- MgH2Te2 in P-3m1, trigonal: r2SCAN+rVV10 average volume per atom 23 Å3/atom
- Al2Ti3Si2O13 in P31m: DD-RSH-CAM calculated DD-RSH-CAM direct–fundamental gap difference E_g,dir − E_g 0.13 eV
- NiP4F12 in I-43m, cubic: HSE06 calculated bandgap 6.3 eV
- hexagonal La2O3 in P-3m1, temperature: 300, mass of: La, mass: 157.2: Boltzmann equation in r2SCAN, with La's mass set to 157.2 average lattice thermal conductivity at 300 K (BTE, r2SCAN) with the atomic mass of one element changed 4.02 W m-1 K-1, phonon thermal conductivity κ_ph in the highest-κ direction at 300 K, from the Boltzmann equation with r2SCAN and a modified mass for one element 4.06 W m-1 K-1, lattice thermal conductivity along the least conductive direction at 300 K (BTE, r2SCAN, one element's atomic mass modified) 3.94 W m-1 K-1, lattice thermal conductivity anisotropy κ_max/κ_min at 300 K with one element's mass changed (BTE, r2SCAN) 1.03, direction-averaged κ_L at 300 K without isotope scattering (r2SCAN phonon BTE, modified atomic mass for one element) 4.02 W m-1 K-1, average frequency-normalised phonon broadening at 300 K from Boltzmann transport in r2SCAN with a modified mass for one element 3.80 %
- CaYZn4 in Immm: r2SCAN heat of formation -0.4 eV/atom
- LuAg4 in I4/m, tetragonal: r2SCAN crystal density 10.82 g/cm³, energy relative to competing phases -15 meV atom⁻¹, cohesive energy 3.36 eV/atom, D(E_F) 0.32 per eV per atom
- Ge5Te6 in Cc, monoclinic: r2SCAN magnetic moment per atom 0.0 μB/atom
- TiP-type HfAs, spin-orbit: if heavy: the bands' velocities (r2SCAN, with PBEsol's spin-orbit correction) unscreened plasma frequency ω_p from the r²SCAN functional 2.65 eV
- NaLaThRuAsO2Te in P4/nmm, tetragonal: r2SCAN average volume per atom 20 Å3/atom
- ZnGaNOF6 in Pnma, orthorhombic: HSE06 calculated minimum direct band gap 4.26 eV
- Mg8GeSb in P4mm, (103) surface: r2SCAN+rVV10 specific surface energy 0.8 J/m²
- CaFeH3 in Pm-3m, cubic, double counting: fixed, bands: r2scan, kelvin: 600, wavelength: 5000: r2SCAN+DMFT at 600 K with a fixed double counting, paramagnetic, from the conductivity under 0.5 eV ħω_p (DMFT, σ(ω) integrated from 0 to 0.5 eV) 2.73 eV